{"compound": "Hg3P2", "space_group": "Pn-3m", "method": "optB86b-vdW", "remark": "doubtful: it includes the strain energy of another functional's geometry", "formation energy [eV per atom]": 0.5}
{"compound": "ordered Sn0.5Ge0.5S0.5Se0.5", "space_group": "Pmc2_1", "system": "(001) plane strained biaxially by +2%", "method": "rev-vdW-DF2", "average volume per atom [A^3/atom]": 25}